We ran hybrid DFT (HSE06) on K2MnReF12 (R-3m) and found that its theoretical Eg is 1.92 eV. When ZrPtSe2Te2 (P-3m1, trigonal) is calculated with hybrid DFT (HSE06), the density of electronic states g(E) within roughly 0.4 eV on either side of the Fermi level is 0.207 states/eV per atom.